Computed values

r²SCAN run on Ca3Cd2Se4Te (Cm) finished: average distance from Ca to its 6 nearest neighbors = 2.995 angstrom, average distance from Cd to its 6 nearest neighbors = 2.968 angstrom
MACE-MPA-0 (machine-learned potential) run on InSn3 (I4/mmm, tetragonal) finished: B_0 = 43 GPa
LDA run on Te2Se (R3m, rhombohedral), biaxial ε_∥ = -2.4%, (0001) plane finished: calculated band gap E_g = 0.4 eV
HSE run on Ga3AlAsSb3 (Pmm2, orthorhombic), under biaxial strain of +2.4% in the (100) plane, other dimensions fixed finished: calculated smallest valence-to-conduction band gap at the same k-point = 0.516 eV, strain energy = 14.10 meV per atom, average in-plane stress (tensile positive) = 3.127 GPa